formula; space group; system; functional; remark; energy of substitution [eV]
Hf2NbC3; P-3m1; scandium substituting for niobium, 1 of 4 replaced; BEEF-vdW; -; -0.25
LaRuSi2; P21/m; Au substituting for Ru, 1 in 8; DFT-LDA; doubtful: it includes the strain energy of another functional's geometry; 0.82
MgLaAg2; P6_3/mmc; cadmium substituting for silver, 1 of 16 replaced; mBEEF; doubtful: it includes the strain energy of another functional's geometry; 0.05
Zr5Ir3; P63/mcm; Ti substituting for Zr (8-fold site), 1 in 20; GGA-PBEsol; -; -0.20
rock salt NbC; -; copper substituting for niobium, 1 of 16 replaced; HSE06 hybrid DFT; -; 5.23
InGa4N5; Cm; manganese substituting for gallium (site 3 of 4), 1 of 12 replaced; DFT-LDA; doubtful: it includes the strain energy of another functional's geometry; 2.28
Sc5GeS5; C2/m; Se substituting for S (site 2 of 3), 1 in 20; BEEF-vdW; doubtful: it includes the strain energy of another functional's geometry; 0.61
Au2In3Sb; P-4m2; copper substituting for gold, 1 of 8 replaced; GGA-PBEsol; -; 0.55
Cd4SeTe3; Pc; Bi substituting for Te (site 2 of 3), 1 in 12; PET-OMat-S (machine-learned potential); -; 1.75
TiPo; P6_3/mmc; antimony substituting for polonium, 1 of 18 replaced; r2SCAN meta-GGA; doubtful: the cells may differ in a second way, such as a distortion that only some of them made, so their differences needn't come from the stated change; -1.45
Nb2C; P-3m1; lead substituting for niobium, 1 of 18 replaced; optB88-vdW; doubtful: it includes the strain energy of another functional's geometry; 3.74
HfZr6C2N5; Imm2; boron substituting for carbon (next to 2 Hf and 4 Zr), 1 of 4 replaced; SevenNet-l3i5 (machine-learned potential); -; 0.69
3R-CuAlO2; -; palladium substituting for copper, 1 of 16 replaced; AM05; doubtful: it includes the strain energy of another functional's geometry; 0.78
La4AuBr5; C2/m; Te substituting for Br (site 2 of 3), 1 in 15; GGA-PBEsol; doubtful: it relaxed to a cell whose proportions differ from the given one's by over 8%; 1.09
wolframite-type NiMoO4; P2/c; rhenium substituting for nickel, 1 of 4 replaced; r2SCAN+rVV10; "not the ground state; doubtful: it includes the strain energy of another functional's geometry"; 1.10
YMnPt6; P4/mmm; silver substituting for platinum (next to 4 Mn and 8 Pt), 1 of 24 replaced; r2SCAN+rVV10; doubtful: it includes the strain energy of another functional's geometry; 0.65
La2AgSi3; Fmmm; barium substituting for lanthanum (next to 4 Ag and 8 Si), 1 of 8 replaced; PET-OMat-S (machine-learned potential); -; 1.06
HfVS4; P-3m1; gallium substituting for vanadium, 1 of 6 replaced; r2SCAN+D3(BJ); -; 1.72
CrMo2CN2; P-6m2; selenium substituting for nitrogen, 1 of 8 replaced; HSE06 hybrid DFT; doubtful: it includes the strain energy of another functional's geometry; -1.21
Au3SnSb2; I4/mmm; gallium substituting for tin, 1 of 5 replaced; GGA-PBEsol; -; 0.25
Sc3RuAl2; P4/mmm; iron substituting for ruthenium, 1 of 4 replaced; HSE06 hybrid DFT; -; 2.37
fluorite-type PtIn2; -; tantalum substituting for platinum, 1 of 8 replaced; HSE06 hybrid DFT; -; 4.46
Nb2Pt3; C2/m; silver substituting for platinum (next to 8 Nb and 4 Pt), 1 of 21 replaced; N12; doubtful: it includes the strain energy of another functional's geometry; 1.78
In6Se5S; P3m1; gallium substituting for indium (site 2 of 6), 1 of 18 replaced; DFT-LDA; doubtful: it includes the strain energy of another functional's geometry; -0.07
Hf5Zr2N2; C2/m; carbon substituting for nitrogen, 1 of 8 replaced; HSE06 hybrid DFT; doubtful: it includes the strain energy of another functional's geometry; 1.74
LiNbO2; P63/mmc; Sb substituting for Li, 1 in 8; HSE06 hybrid DFT; -; 8.46
SnGeSe2; -; bismuth substituting for selenium (next to 2 Ge and 1 Sn) in a sheet, 1 of 16 replaced; GGA-PBEsol; doubtful; 1.42
La2Pt3NiSi4; C222; As substituting for Si (site 2 of 3), 1 in 12; HSE06 hybrid DFT; -; 0.45
Sr2CaInN; P4/mmm; hafnium substituting for strontium, 1 of 12 replaced; GGA-PBEsol; -; -1.19
Pt5Se9Te; P1; niobium substituting for platinum (site 5 of 5), 1 of 10 replaced; PET-OMat-S (machine-learned potential); doubtful: it includes the strain energy of another functional's geometry; -0.10
LaCuS2; P2_1/c; arsenic substituting for sulfur (3-fold site), 1 of 16 replaced; HSE06 hybrid DFT; -; 2.23
Sc6As2Te3Se; P-1; chlorine substituting for tellurium (site 1 of 2), 1 of 9 replaced; r2SCAN meta-GGA; -; -0.10